Calculated properties

Calculations on a Cl atom (bonded to 3 Pt of the surface) of adsorbed atomic Cl on pristine Pt(111) (adsorbate coverage of 0.94 per nm²) with r²SCAN+rVV10 yield a bond length Cl-Pt (to the surface) of 2.46 Å and a height above the adsorbate-free surface's top heavy atom of 1.8 Å.